First-principles data

With DFT (PBEsol), we obtain for BiCdLiF₆ (P3) a lowest q = 0 optical phonon frequency ν_opt (minus sign if imaginary) of 69.70 cm^-1, an average ε_∞ of 3.185, an orientationally averaged refractive index in the long-wavelength limit of 1.785 and a linear birefringence (e-ray index minus o-ray index) of 0.051.
Calculations on CdAg₂GeSeTe₃ (Cm) with DFT (PBEsol) yield a formation enthalpy of -0.1 eV/atom.